DFT results

r2SCAN gives CaAcSi₂ in Pmmn a cell volume per atom of 26 Å^3/atom.
r²SCAN+rVV10 gives SrHgP₂S₆ in P312 a magnetic moment per atom of 0.0 μB/atom.